Computed values

α-quartz SiO2(10-10) with 7.6 vicinal silanols per nm², after adsorbing 1.5 HCl per nm², 1.31 nm² slab cell
functional: r2SCAN+rVV10
number of broken back bonds per cell: 0

initially bare Pd(111), after adsorbing 5.1 F per nm², 0.79 nm² cell
functional: r2SCAN+rVV10
remark: its electronic state is in doubt; r2SCAN+rVV10's magnetism here may be an artefact
number of broken back bonds per cell: 0

Si(100)-(2×1) passivated with one Br per dimer atom, in which 1.7 Br/nm² have been swapped for F, 1.18 nm² slab cell
functional: r2SCAN+rVV10
number of broken back bonds per cell: 0

(11-20) face of 4H-SiC, initially bare, after uptake of 11.2 H per square nanometre, 1.07 nm² slab cell
functional: r2SCAN+rVV10
number of broken back bonds per cell: 0

F adsorbed on clean Ag(111), coverage 10.4 nm⁻², 0.86 nm² slab cell
functional: r2SCAN+rVV10
remark: a rebuilt layer, which a real surface needn't reach
number of broken back bonds per cell: 11

Br-substituted hydroxylated MgO(111) (13.1 bridging OH/nm² before substitution, 1.1 OH/nm² replaced), 0.92 nm² slab cell
functional: r2SCAN+rVV10
number of broken back bonds per cell: 0

Br-exchanged Ge(110):H (one H per top Ge atom) with 4.4 H per nm² converted to Br, 1.36 nm² slab cell
functional: r2SCAN+rVV10
number of broken back bonds per cell: 0

clean Si₀.₅Ge₀.₅(100)-p(2×2) with asymmetric dimers after uptake of 9.8 Br/nm², 1.23 nm² slab cell
functional: r2SCAN+rVV10
remark: a rebuilt layer, which a real surface needn't reach; one random arrangement of the alloy
number of broken back bonds per cell: 12